Simulation summary

According to a dielectric-dependent hybrid + spin-orbit coupling, the Ba0.5Ca0.5Hf0.75Sn0.25O3/Pb0.5Ba0.5ZrO3 heterojunction (substrate: SrHfO3(001)) (remark: this method failed a lab check: barrier for electrons) has an electron barrier from the first layer into the second of -1.092 eV. At the r²SCAN+rVV10 level, C2/m Ni3Sn4(20-1) on I-42d CaGeN2(110) (remark: this method failed a lab check: work of separation) shows a work of separation of 1.48 J/m².